Calculated properties

Calculations on CuInTe2 [R3m] with HSE (remark: without LO-TO splitting) yield a highest-frequency Γ mode without LO–TO splitting of 201 1/cm. With r²SCAN, we obtain for RbCdTlCl6 [P312] (remark: without LO-TO splitting) a highest-frequency Γ mode without LO–TO splitting of 247 1/cm.